Calculated properties

| crystal | symmetry | case | method | remark | result |
|---|---|---|---|---|---|
| Ca1 Ge1 | Cmcm | r2SCAN cell and atomic positions, with b > a > c | DFT-HSE06 | - | ρλ along the a axis at constant λ 32.3 ×10⁻¹⁶ Ω m²; ρλ along the b axis at constant λ 54.5 ×10⁻¹⁶ Ω m²; product of bulk resistivity and electron mean free path for current along c, with constant mean free path 21.4 ×10⁻¹⁶ Ω m²; constant-mean-free-path ρλ (harmonic mean over the three principal axes) 31.2 ×10⁻¹⁶ Ω m² |
| In(OH₂)(g) dissociating to In(g) and H₂O(g) | - | - | PBE0-D3(BJ)//ωB97X-D3(BJ) | not checked against measurements | 0 K bond dissociation energy 0.13 eV |